DFT results

CaTi4Rh5 (space group P4/mmm)
functional: DFT-r2SCAN
unscreened Drude plasma energy: 3.19 eV
lowest principal unscreened plasma frequency: 1.71 eV
lowest plasmon energy: 10.75 eV
αs (opaque sample): 45 %
visible light transmission (VLT) through a 10 nm film: 28 %
spectral width of the hyperbolic regime: 0.00 eV

Rh3AuZn4 (space group Pmmm)
functional: DFT-r2SCAN
unscreened Drude plasma energy: 5.23 eV
lowest principal unscreened plasma frequency: 5.03 eV
plasmonic quality factor −ε1/ε2 at 633 nm: 0.12
αs (opaque sample): 40 %
visible light transmission (VLT) through a 10 nm film: 24 %
mean interband ε″ (800–2500 nm): 26